DFT results

| Formula | Space group | Theory | Remark | Result |
|---|---|---|---|---|
| tetragonal C12H10Br2Te | I41 | r2SCAN+rVV10 | - | occupation n_4p per Br atom 5.4; occupied Br 4p band center relative to the valence band maximum -1.08 eV |
| monoclinic C9La7Ru4 | C2/m | r2SCAN | - | occupation n_5d per La atom 2.0; occupied La 5d band center relative to the Fermi level -2.70 eV; occupation n_4f per La atom 0.2; occupied La 4f band center relative to the Fermi level -2.16 eV; occupation n_4d per Ru atom 7.0; occupied Ru 4d band center relative to the Fermi level -3.30 eV |
| rhombohedral FeLiNd2O6 | R-3 | r2SCAN+U | - | atomic volume 10.9 Å3/atom |
| BaAg2Pa2S7 | I4/mmm | r2SCAN+rVV10 shifted to the HSE06 gap | - | computed absorption onset energy minus bandgap 0.42 eV; direct absorption edge (α = 10 μm⁻¹) 1.94 eV; α_direct at λ = 589 nm 16 per μm; theoretical maximum power conversion efficiency of a 0.5 μm thick solar cell from direct absorption 20.4 % |
| monoclinic BiPSnSr2 | P21/m | r2SCAN+rVV10 | - | bulk modulus 34 GPa |
| tetragonal Ce2H2Pb | I4/mmm | r2SCAN | - | occupation n_5d per Ce atom 2.1; occupied Ce 5d band center relative to the Fermi level -2.60 eV; occupation n_4f per Ce atom 1.2; occupied Ce 4f band center relative to the Fermi level -0.52 eV; occupation n_6s per Pb atom 1.5; occupied Pb 6s band center relative to the Fermi level -8.39 eV |
| monoclinic Bi4S9Sb2 | C2/c | r2SCAN+rVV10 | - | average QTAIM charge of Bi 1.37 e; average QTAIM charge of Sb 1.31 e; average QTAIM charge of S -0.90 e |
| tetragonal Cu2MnTe4Tl | I-42m | r2SCAN+rVV10 | - | Cu magnetic moment -0.09 Bohr magnetons; Mn magnetic moment 4.14 Bohr magnetons; Te magnetic moment -0.05 Bohr magnetons |
| triclinic GdO4Ru | P-1 | HSE06 | - | computed E_gap 1.86 eV |
| monoclinic As2AuFr2Pd2 | C2/m | r2SCAN+rVV10 | - | E_form -0.47 eV atom⁻¹ |
| monoclinic mercurous azide | P21/c | r2SCAN+rVV10 shifted to the HSE06 gap | - | direct absorption edge (α = 1 μm⁻¹) 3.22 eV; computed absorption onset energy minus bandgap 0.10 eV; direct absorption edge (α = 10 μm⁻¹) 3.55 eV; α_direct at λ = 589 nm 0.00 per μm; theoretical maximum power conversion efficiency of a 0.5 μm thick solar cell from direct absorption 2.6 % |
| V2Mn3CoGa2 | R3m | r2SCAN | - | nearest-neighbour bond length d(Co–Ga) 2.50 angstrom; nearest-neighbour bond length d(V–Mn) 2.54 angstrom; nearest-neighbour bond length d(Mn–Ga) 2.57 angstrom; nearest-neighbour bond length d(V–Co) 2.57 angstrom |
| monoclinic AgGa3Zn4 | C2/m | r2SCAN | - | bulk modulus 70 GPa |
| tetragonal CuEuGa3 | I4mm | r2SCAN | - | 450 nm reflectance 53 %; 550 nm reflectance 58 %; 633 nm reflectance 57 %; 650 nm reflectance 57 % |
| orthorhombic Gd3InS6 | Pnnm | HSE06 | - | computed E_gap 1.83 eV |
| tetragonal CoMn2 | I4/mmm | r2SCAN | - | real permittivity ε′ at 633 nm 8.5; imaginary part of the relative permittivity at 633 nm 21 |
| monoclinic GeO3Sn | C2/c | r2SCAN | - | nearest-neighbour bond length d(Ge–O) 1.74 angstrom; nearest-neighbour bond length d(Sn–O) 2.14 angstrom |
| monoclinic Cs2HfS6Sc2 | C2/m | r2SCAN+rVV10 | - | nearest-neighbour bond length d(Hf–S) 2.55 angstrom; nearest-neighbour bond length d(Sc–S) 2.59 angstrom; nearest-neighbour bond length d(Cs–S) 3.42 angstrom |
| Ca5Rh19P12 | P-62m | r2SCAN | metallic, and in good metals electrons carry most of the heat | ratio of bulk modulus to shear modulus 2.58; longitudinal acoustic velocity 5.99 km s⁻¹; transverse elastic wave velocity v_t 3.03 km s⁻¹; mean sound speed 3.39 km s⁻¹; Debye temperature 411 K; κ_ph,min 1.1 W/(m K) |
| Ca3Pt2In3 | P-62m | r2SCAN | - | real permittivity ε′ at 633 nm -9.6; imaginary part of the relative permittivity at 633 nm 11 |
| cubic CoGa4 | Im-3m | r2SCAN | - | fractional change in magnetic moment per fractional change in volume 1.40; B 96.7 GPa |
| BaSr3Sb2O | I4mm | r2SCAN+rVV10 | - | VB1–VB2 splitting 0.00 eV |
| C10H12N4O5 | P-1 | r2SCAN+rVV10 | - | VB1–VB2 splitting 0.00 eV |
| tetragonal Hf4NiZn3 | P4/mmm | r2SCAN | metallic, and in good metals electrons carry most of the heat | ratio of bulk modulus to shear modulus 2.68; longitudinal acoustic velocity 4.08 km s⁻¹; transverse elastic wave velocity v_t 2.04 km s⁻¹; mean sound speed 2.28 km s⁻¹; Debye temperature 263 K; κ_ph,min 0.68 W/(m K) |